Simulation summary

At the r2SCAN level, monoclinic FeGeSe2 [#7] shows a theoretical band gap of 0.21 eV.

At the HSE06, of the electrons alone, at long wavelengths level, olivine LiMgAsO4 shows a refractive index anisotropy (Δn) of 0.043 and an index of refraction of 1.664.

At the r2SCAN+rVV10 level, BiF4 [Cmce] shows a minimum plasma frequency over polarization directions of 2.72 eV, a solar absorptance of a flat surface of 64 %, a Q_LSP (−ε′/ε″) at 633 nm of 0.00 and a reflectivity at 633 nm of 14 %.

At the r2SCAN level, SrSiN2 [Cmce] shows a formation energy from the elements of -1.39 eV per atom.

According to r2SCAN, cubic Pr3InO [#221] (remark: 4f levels left out) has a theoretical band gap of 0.00 eV.

At the r2SCAN level, Nb3CP [Cmcm] shows a formation energy from the elements of -0.83 eV per atom.

At the r2SCAN level, tetragonal CaMg2Pt2 [#139] shows an atomic volume of 20.4 Å^3/atom.

At the r2SCAN level, trigonal Au3ScBr6 [#149] shows an optical dielectric constant of 4.49, a lowest optical phonon frequency of 33 cm-1, a highest Γ-point phonon frequency including LO–TO splitting of 254 cm-1, a maximum principal refractive index n_max of 2.34 and a largest principal component of the Born dynamical charge on scandium of 5.16 e.

According to r2SCAN+rVV10, In2Zr3S8Br2 [C2/m] has a formation energy from the elements of -1.40 eV per atom.

According to r2SCAN, from the optical spectrum, CsCl-type lithium auride has a ħω_p (Drude) of 7.68 eV.

According to HSE06, LiBr·H2O [Pmma] has a theoretical Eg^dir of 5.90 eV.

According to r2SCAN, rhombohedral LaCrF6 [#148] has a density of 5.38 g cm⁻³, an energy above the convex hull of competing phases of 43 meV/atom and a cohesion energy of 5.35 eV per atom.

At the the Bethe-Salpeter equation (on r2SCAN's bands) level, SrAc2S2F4 [I4/mmm] shows a S1 exciton binding energy (BSE) of 0.415 eV and a singlet–triplet exchange splitting of the lowest exciton of 55.8 meV.

According to r2SCAN, Hf3Mo3BeAs2 [P-62m] has a density of 11.13 g cm⁻³, an energy above the convex hull of competing phases of 45 meV/atom, a cohesion energy of 5.63 eV per atom and a density of states at the Fermi level of 0.94 per eV per atom.

According to r2SCAN, cubic Nb4C3 [#221] has a density of 7.69 g cm⁻³, an energy above the convex hull of competing phases of 178 meV/atom, a cohesion energy of 7.44 eV per atom and a density of states at the Fermi level of 0.60 per eV per atom.

At the r2SCAN level, tetragonal ThSbN [#139] shows a net magnetization of 0.00 μB per atom.